MnPtGa₂ (P4/mmm) by MACE-MPA-0 (machine-learned potential) (remark: not the ground state) -> bulk modulus 148 GPa
spinel cadmium gallium oxide (Fd3̄m), under an applied pressure of 4 GPa by DFT (PBEsol) -> bulk modulus 190 GPa